Simulation summary

* surface reaction COH_ads → OH_ads + C_ads over Ir(100): harmonic transition-state theory on rev-vdW-DF2 (remark: this method missed its lab check on barriers) 200 °C forward rate constant, log10(k/s⁻¹) -1.6, 300 °C forward rate constant, log10(k/s⁻¹) 0.9, 400 °C forward rate constant, log10(k/s⁻¹) 2.6, log10 of the reverse rate constant in s⁻¹ at 300 °C, per site at unit coverages 0.0
* HfCp(NMe2)3 adsorbed on hydroxylated monoclinic HfO2(001), with 7.6 bridging OH per nm², coverage 0.95 per nm², reacted: HfC11H24N3 (with H from the surface, on Hf and O): RPBE-D3//r2SCAN+rVV10 (remark: not checked against measurements; other products may be lower) energy of reactive adsorption from the gas phase, negative for exothermic adsorption -1.43 eV
* CHCCHCHCC* splitting into CCHCHCC* and CH* on the (110) facet of D0₂₃-ZrAl₃, Al-terminated: harmonic transition-state theory on rev-vdW-DF2 (remark: this method missed its lab check on barriers) 200 °C forward rate constant, log10(k/s⁻¹) 2.2, 300 °C forward rate constant, log10(k/s⁻¹) 4.1, 400 °C forward rate constant, log10(k/s⁻¹) 5.5, log10 of the reverse rate constant in s⁻¹ at 300 °C, per site at unit coverages 4.2
* AlN (aluminium nitride), defect pair of a vacant nitrogen site and beryllium replacing aluminum, charge -1, spin 1/2, about Cs symmetry, nucleus: N with 4 Al at 1.88 to 1.90 Å, 1.9 Å from the atom with the most spin: PBEsol on HSE06 geometries ¹⁴N isotropic hyperfine coupling constant 17.3 MHz, ¹⁴N anisotropic hyperfine constant b (A∥ = a + 2b) 1.40 MHz, ¹⁴N quadrupole coupling constant e²qQ/h 0.14 MHz, spin density integrated over the atom's Voronoi cell 0.034 electrons
* amorphous oxide with a metal composition of In:Ga:Zn = 1:2:1, O atom (bonded to 1 In, 1 Ga and 1 Zn; 3.59 Å from the defect) at an O vacancy (charge +2; the missing O was bonded to 2 In, 1 Ga and 1 Zn; nearest metals Ga at 2.1 Å, In at 2.3 Å, Zn at 2.6 Å, In at 3.1 Å and Zn at 3.3 Å): r2SCAN meta-GGA (remark: such values missed their lab check; a learned potential made the glass) NQCC C_Q for ¹⁷O 5.35 MHz, electric-field-gradient (EFG) asymmetry η 0.36
* the reaction Ru(PhEt)(chd)* → Ru(chd)* + PhEt* on Ru(0001) precovered with 7.5 O per nm², 1.59 nm² cell, PhEt: ethylbenzene, chd: 1,3-cyclohexadiene: RPBE//rev-vdW-DF2 (remark: any barrier to entering the layer is left out) TS energy vs. gas-phase reactant 1.34 eV
* MoP (molybdenum monophosphide) (P6̄m2), freestanding 1.12-nm-thick (101̄0)-oriented thin film, 8-atomic-layer slab with inequivalent surfaces, ordered O overlayer adsorbed on the P-terminated top at a coverage of 9.7 atoms nm⁻², current in the [0001] direction at 300 K: PBEsol on rescaled r2SCAN geometries (remark: not checked against measurements) width-normalized ballistic conductance 6.90 G₀/nm, ballistic conductance per unit cross-sectional area 0.480 ×10¹⁵ S/m², Sharvin conductance per unit area relative to the bulk value 0.633, electrical conductivity normalized to the bulk value for the same constant relaxation time 0.341, ballistic conductance relative to the clean film along the same crystal direction 0.783
* (101) surface of α-cristobalite SiO₂ with 4.9 Q³ silanols/nm², band of the Hf-O stretch of OH bonded to Hf (mixed with the bend of OH bonded to Hf; the 3rd highest in wavenumber of 3 such; 2 modes per cell) at the reacting site before the step Hf-O-H* + SiCl4 → Hf-O-SiCl3* + HCl (earlier: HfCl4 binds at O-H and loses Cl as HCl, then H2O replaces the grafted group's Cl with OH, releasing HCl (three times)), A_cell = 1.6 nm²: rev-vdW-DF2 (remark: such values missed their lab check in r2SCAN+rVV10) harmonic vibrational frequency (intensity-weighted average) 531 cm⁻¹
* gaseous Mo(dmae)2, name: bis(2-dimethylaminoethoxo)molybdenum: binary-encounter-Bethe (BEB) theory on G0W0 levels//ωB97X-D3(BJ) (remark: not checked against measurements; a ground state's spin is unsure) peak electron-impact TICS 40.7 Å², electron energy E_max at peak ionization cross section 74 eV
* OH⁻-induced splitting of the Si–Si linkage in SiH₂(OH)-SiH₃ (a molecular model of silicon) in water with N(CH₃)₄⁺ present, 3 additional explicit water molecules, 1 M preassociated etchant, associative pathway: B3LYP-D4/C-PCM (remark: this method missed its lab check) Gibbs free energy at 25 °C of the upper point relative to the lower point (points taken from the ωB97M-V barrier) 66.6 kJ/mol
* amorphous In-Zn oxide (In:Zn = 1:5), O atom (bonded to 1 In and 3 Zn at 1.97 to 2.18 Å) (the higher in coupling of 2 such), defect-free, quenched sample 3: HSE06 on r2SCAN geometries (remark: such values missed their lab check; a learned potential made the glass) NQCC C_Q for ¹⁷O 1.63 MHz
* clean (100) surface of CoO, reaction Co(CF3COO)2* + 2 H* (on O) → Co vacancy holding 2 H + Co(CF3COO)2(g) at a top Co atom (originally bonded to 5 O), A = 1.42 nm² per surface cell: HSE06-D3(BJ)//r2SCAN+rVV10 (remark: not checked against measurements; a structure isn't fully relaxed; includes a rearrangement of the surface) E_des of the etch product 3.46 eV
* F atom transfer from adsorbed SiF₂CH₃ to the Si-terminated Mo₅Si₃(110) surface, leaving SiFCH₃*: rev-vdW-DF2 Si-F separation at the saddle point for the dissociating bond 2.04 angstrom, TS imaginary mode frequency with a frozen slab (absolute value) 13 cm⁻¹, net atomic Bader charges summed over the adsorbate in the transition state -0.57 e, ΔZPE‡ (forward) -0.02 eV
* rutile titanium(IV) oxide, rhodium replacing titanium, spin-3/2 center with charge +2 and roughly C2 symmetry: r2SCAN on HSE06 geometries (remark: the ground state is unsure) summed spin population Σρ(O) 1.77 electrons, summed spin population Σρ(Rh) 1.28 electrons, summed spin population Σρ(Ti) -0.06 electrons
* amorphous oxide with a metal composition of In:Ga:Zn = 1:1:4, Zn atom (neighbours O at 1.95, 2.00, 2.00 and 2.13 Å; H at 1.86 Å; nearest metal Zn at 2.95 Å; 1.86 Å from the defect) at interstitial H (charge -1; as H on metal; nearest metals Zn at 1.9 Å, In at 1.9 Å, Zn at 2.2 Å, Zn at 2.5 Å and Zn at 3.2 Å): LAK on r2SCAN geometries (remark: such values missed their lab check; a learned potential made the glass; usually not the lowest form at this charge; includes a lasting rearrangement of the glass) ⁶⁷Zn NMR quadrupolar coupling parameter C_Q -10.0 MHz, electric-field-gradient (EFG) asymmetry η 0.72
* the gas-phase silylation Ni(CH2CHCH2)Cp + SiHCl3 → Ni(SiCl3)Cp + CH3CHCH2: transition-state theory with Eckart tunneling on r2SCAN-D4//ωB97X-D3(BJ) (remark: not checked against measurements; part of the path wasn't followed, so the barrier may be higher; needs a change of spin, so may be far slower) log10 of the high-pressure-limit rate constant (cm³ molecule⁻¹ s⁻¹) for the singlet pathway at 100 °C -20.0, log10 of the high-pressure-limit rate constant (cm³ molecule⁻¹ s⁻¹) for the singlet pathway at 200 °C -18.9, log10 of the high-pressure-limit rate constant (cm³ molecule⁻¹ s⁻¹) for the singlet pathway at 300 °C -18.1, log10 of the high-pressure-limit rate constant (cm³ molecule⁻¹ s⁻¹) for the singlet pathway at 400 °C -17.6
* monoclinic ZrO₂(1̄11) hydroxylated to 4.5 bridging OH/nm², reaction O-H* + AlEt3 → O-AlEt2* + C2H6 (first ligand exchange), lateral cell size 1.33 nm²: r2SCAN+rVV10 d(Al–O) of the new bond in the product 1.75 angstrom
* monolayer of MoS2, then modified (S replaced by O: 0.7 per nm²), recoil ejection of MoO from the surface, kick along the outward normal to the group MoO as a whole with ligands that it shared with its neighbours, which has 5 Mo-S and 2 O-Mo bonds to the surface and whose Mo lies 1.63 Å below the highest atom, 1.40 nm² cell at 0 K, one trajectory after a recoil of 19.47 eV: r2SCAN molecular dynamics normal translational energy of MoO at t = 98.91 fs 4.42 eV, normal translational energy of MoO at t = 118.22 fs 3.60 eV, normal translational energy of MoO at t = 140.23 fs 2.57 eV, normal translational energy of MoO at t = 166.65 fs 1.62 eV, normal translational energy of MoO at t = 199.31 fs 1.08 eV, normal translational energy of MoO at t = 238.52 fs 0.79 eV
* CC(O)CHC(C)O* → CCCHC(C)O* + O* on η2-CuAl(001) (Al/Cu-terminated, axis convention b < c < a): optB88-vdW//rev-vdW-DF2 (remark: the same calculation in rev-vdW-DF2 missed its lab check; the surface itself rearranges) intrinsic activation energy of the surface step, from the adsorbed reactant 0.77 eV
* amorphous GeSe2, reaction Ge-Se + H2O → Ge-OH + H-Se of one molecule with one Ge-Se bond, at one 2.39 Å bond picked as typical, with the attacked Ge bonded to 4 Se, and the leaving Se to 2 Ge at an angle of 78° to the bond: r2SCAN on r2SCAN+rVV10 geometries (remark: not checked against measurements; a learned potential made the glass) energy of the unreacted molecule adjacent to the bond vs. the isolated molecule and guest-free glass -0.24 eV
* As(PO₄)(OH)₂²⁻ ion in water solution, trigonal pyramidal, singlet, ligand bound by 1 phosphoryl O; ligand, in any protonation state: phosphate: ωB97M-V/SMD//B3LYP-D4 with no outer waters HOMO level -9.191 eV, lowest virtual orbital energy εL (possibly a diffuse state) 1.230 eV, gas-to-solution transfer energy (continuum solvent model) -889.1 kJ/mol, molecular dipole moment referenced to the center of mass 14.42 D
* Si₂H₆* dissociation to 2 SiH₃* on the Si termination of TaSi₂(101̄2), precovered with 11.8 Si per nm², lateral cell area: 1.53 nm²: rev-vdW-DF2 (remark: this method missed its lab check on clean surfaces' barriers) intrinsic activation energy of the surface step, from the adsorbed reactant 0.96 eV, ETS − E(separately adsorbed products) 2.25 eV, TS energy vs. gas-phase reactant 0.49 eV
* 3C-carborundum (F4̄3m), nickel interstitial, net charge: +1, unpaired electrons: 1, free-carrier scattering omitted: HSE06 (partly with r2SCAN force constants) + T-matrix and Boltzmann transport (remark: the same calculation in r2SCAN missed its lab check on dopants that give free carriers; the defect's scattering is probably a little low; leaves out scattering by the defect's spin or reorientation; may not be converged in the phonon mesh) defect concentration for a 10% reduction in lattice thermal conductivity at room temperature 2.1e+18 per cm³, defect concentration for a 50% reduction in lattice thermal conductivity at room temperature 5.3e+19 per cm³
* bare Si(111), with adatoms and rest atoms (2×2), S atom (in SH; bonded to H, and to Si of the surface) of reacted H2S (split into SH (on Si) and H (on Si)), coverage 0.65 per nm²: r2SCAN ΔSCF on r2SCAN+rVV10 geometries (remark: not checked against measurements; the real surface's full reconstruction is left out; other products may be lower) S 2p3/2 chemical shift referenced to the sulfur atom bonded to 2 H in the free H₂S molecule -2.97 eV, S 2p3/2 initial-state shift vs. S bound to 2 H in H₂S(g) 0.05 eV, final-state component ΔE_final of the S 2p3/2 shift from S bonded to 2 H in H₂S gas -3.02 eV
* cyclo[C(O)CCH2CHCHCHCHCH] adsorbed on Rh(100): RPBE//rev-vdW-DF2 (remark: the same calculation in rev-vdW-DF2 missed its lab check) formation energy w.r.t. H₂O(g) + CH₄(g) + H₂(g) 10.77 eV
* a single Ru adatom at a B step (with a triangular microfacet) of Os(0001): r2SCAN+rVV10 (remark: this method missed its lab check on barriers; functionals disagree on its spin) activation energy for adatom hopping on the upper terrace 0.509 eV, edge-diffusion activation barrier at the lower step edge (hop mechanism) 0.701 eV, hopping barrier for interlayer transport down the step, measured from the upper-edge site 0.375 eV, Ehrlich–Schwoebel barrier for hopping (step-descent saddle energy minus terrace saddle energy) -0.019 eV
* GaAs (gallium monoarsenide), defect pair of the hydrogen interstitial and a gallium antisite on the arsenic site, charge -1, atom: Ga with 1 H at 1.67 Å and 4 Ga at 2.35 to 3.00 Å, part of the defect: r2SCAN ΔSCF (remark: such values missed their lab check, which had only other elements; one k-point can split like atoms by about 0.3 eV) Ga 2p XPS chemical shift relative to the defect-free host -1.42 eV, initial-state contribution to the Ga 2p core-level shift relative to the perfect crystal -1.19 eV, final-state contribution to the Ga 2p core-level shift relative to the perfect crystal -0.23 eV
* reconstructed β-Si₃N₄(0001) surface, free of adsorbates, one impact of a neutral 50 eV Ar atom, θ = 55°, impact parameters 0.82 Å to N at 0.5 Å below the top and 1.53 Å to Si at 1.9 Å below the top, T = 0 K: RPBE on r2SCAN geometries (remark: not checked against measurements; one trajectory, not a mean) net impact-induced energy change after slab relaxation, counting departed species at rest and taking the unimpacted slab plus free projectile as zero 5.00 eV
* TiC (Fm-3m), F trapped at a vacancy of C, F next to 6 Ti, including the vacancy's formation, F taken from HF with release of H2, removed C referred to the pure element: r2SCAN meta-GGA (remark: not checked against measurements) energy of solution ΔE_sol (ZPE not included) -0.97 eV, zero-point-corrected energy of solution ΔE_sol -1.03 eV
* InP (indium monophosphide), hydrogen interstitial, charge 0, spin 1/2, about C3v symmetry, nucleus: In with 4 P at 2.55 to 2.56 Å, 4.23 Å from the atom with the most spin, mean of 3 alike: PBEsol on HSE06 geometries (remark: this charge is never the stable one) spin density integrated over the atom's Voronoi cell 0.019 electrons
* gaseous BaF, name: barium monofluoride: binary-encounter-Bethe (BEB) theory on G0W0 levels//ωB97X-D3(BJ) (remark: not checked against measurements; too low, as an outer core shell is left out) total electron-impact ionization cross section at 8 eV 3.12 Å², total electron-impact ionization cross section at 10 eV 4.26 Å², total electron-impact ionization cross section at 12 eV 4.92 Å², total electron-impact ionization cross section at 15 eV 5.79 Å², total electron-impact ionization cross section at 20 eV 6.62 Å², total electron-impact ionization cross section at 30 eV 7.11 Å²
* theta-aluminum(III) oxide, defect pair of a vacant oxygen site and hafnium replacing aluminum, most favourable atomic arrangement for each defect charge: DD-r2SCAN (remark: the supercell may bias an open shell's anisotropy; not checked against measurements) minimum principal component of the elastic dipole tensor for q = 0 (positive = expansive) 6.0 eV, intermediate eigenvalue of the elastic dipole tensor in charge state 0 (positive for lattice expansion) 8.0 eV, highest principal component of the elastic dipole tensor, P_max (charge state 0, positive for expansion of the host) 14.4 eV